DFT results

LiNb2O5 (Pmmn) | r²SCAN+rVV10 (remark: doubtful: it includes the strain energy of another functional's geometry) | E_f -2.71 eV/atom